First-principles data

trigonal CoCuAl3 (P3m1), (11-20) face, treated as non-magnetic | r2SCAN | E_vac − E_F: 4.75 eV
orthorhombic Ni2Ru (Immm), (012) face | r2SCAN | E_vac − E_F: 4.98 eV
alpha-Ti2O3, (11-23) face | r2SCAN | E_vac − E_F: 2.94 eV; vs expt.: Ti2O3 (R-3c): work function 3.9 eV (single crystal, (10-12) face, UHV cleaved)
tetragonal YPt2B2C (I4/mmm), (213) face | r2SCAN | E_vac − E_F: 3.98 eV